Computed values

Q: What does r2SCAN+rVV10 give for Bi2Sb2Te3Se3 (No. 160)?
A: The density is 6.83 g/cm³, the energy above competing phases is 3 meV/atom and the cohesive energy is 2.90 eV/atom.

Q: What does r²SCAN give for Bi2Ga4O9 (Pbam)?
A: The density is 7.11 g/cm³, the energy above competing phases is -20 meV/atom and the cohesive energy is 4.57 eV/atom.

Task: estimate the r2SCAN+rVV10 result for SrPbO2 (No. 11).
Answer: density 7.04 g/cm³, energy above competing phases 27 meV/atom and cohesive energy 4.79 eV/atom

Task: estimate the r²SCAN result for ScInS3 (No. 36).
Answer: density 3.53 g/cm³, energy above competing phases 45 meV/atom and cohesive energy 4.48 eV/atom

Q: What does r²SCAN give for Ni3TeO6 (No. 146)?
A: The density is 6.42 g/cm³, the energy above competing phases is -35 meV/atom and the cohesive energy is 4.50 eV/atom.

Q: What does r²SCAN give for Ti3NbO8 (No. 10)?
A: The density is 4.69 g/cm³, the energy above competing phases is 15 meV/atom, the cohesive energy is 6.78 eV/atom and the states at Fermi level is 0.39 per eV per atom.

Task: estimate the r2SCAN+rVV10 result for BaRu4Sn6 (I-42m).
Answer: density 8.69 g/cm³, energy above competing phases 40 meV/atom, cohesive energy 4.76 eV/atom and states at Fermi level 0.53 per eV per atom

Q: What does r²SCAN give for Ni2N (No. 123)?
A: The density is 7.79 g/cm³, the energy above competing phases is 95 meV/atom, the cohesive energy is 4.61 eV/atom and the states at Fermi level is 0.66 per eV per atom.